{"compound": "B1 magnesia", "system": "B–Ti defect pair (B_{Mg}–Ti_{Mg}), charge 0, spin 3/2, about C1 symmetry, nucleus: Mg with 6 O at 2.02 to 2.12 Å and 1 B at 2.53 Å, 4.26 Å from the atom with the most spin", "method": "PBEsol on HSE06 geometries", "remark": "a state with opposed spins is lower; the ground state is unsure; the isotropic part lacks core polarization", "isotropic ²⁵Mg hyperfine coupling a [MHz]": -2.23, "axial ²⁵Mg hyperfine coupling b (A∥ = a + 2b) [MHz]": -0.07}